Simulation summary

| Formula | Functional | Remark | Bond dissociation energy at 0 K [eV] |
|---|---|---|---|
| the gas-phase dissociation GaH(OiPr) → GaH + OiPr | PBE0-D3(BJ)//ωB97X-D3(BJ) | not checked against measurements | 2.34 |